Computed values

* Al2Co3Si [P4/mmm, no. 123]: r2SCAN average DOS within approximately ±0.4 eV of the Fermi level 0.307 states/eV per atom, spin polarization P close to the Fermi level 52.54 %, maximum spin magnetic moment on a single atom 0.700 μ_B
* Al2NP [R3m, no. 160], neutral v_Al (4-fold site), 52-atom cell: r2SCAN+D3(BJ) largest displacement of a host atom 0.648 Å
* Ge7Mn2Y3 [Cmmm, no. 65], Si_Ge (site 2 of 4), 14.3% Si: LDA average DOS within approximately ±0.4 eV of the Fermi level 0.587 states/eV per atom
* SrTiF6 [Fm-3m]: PET-MAD-S 1.6 (machine-learned potential) E_f -3.94 eV per atom
* CuKMgS2 [P-1, no. 2]: M06-HF theoretical width of the largest electronic gap close to EF 8.622 eV, theoretical energy gap between occupied and unoccupied states 8.622 eV
* CaPZn [C2/m, no. 12], (110) face, 14.9 Å film: PBEsol theoretical energy band gap 0.00 eV
* SbBO3 [P-1], sheet, 2 layers: r2SCAN+D3(BJ) conduction-band effective mass 1.25 m0
* CoHfZn [P21/m, no. 11]: PBEsol mean atomic volume 14.5 A^3/atom
* CuNi2Y [R-3m, no. 166], (11-20) face, 6.1 Å film: r2SCAN average DOS within approximately ±0.2 eV of the Fermi level 0.734 states/eV per atom
* AlHfNiPd [P63mc, no. 186], neutral Pd_Hf, 32-atom cell: PBEsol average DOS within approximately ±0.4 eV of the Fermi level 0.565 states/eV per atom
* ordered W0.5Mo0.5Ge0.25Si1.75 [P4mm, no. 99]: SOGGA average DOS within approximately ±0.4 eV of the Fermi level 0.145 states/eV per atom
* Ge3NbTa4 [I4/mcm, no. 140]: r2SCAN E_f -0.41 eV per atom